[PET-OMat-S (machine-learned potential)] tetragonal Sr2Pd4Zn3Al in P-4m2, neutral Zn monovacancy (4-fold site), 30-atom supercell, referenced to the pure elements: formation energy = 1.2 eV
[HSE06+D3(BJ)] Hf2TaSSe5 in P3m1, neutral Se vacancy (site 5 of 5), 36-atom cell, from the pure elements (remark: doubtful: it includes the strain energy of another functional's geometry): formation energy = 4.4 eV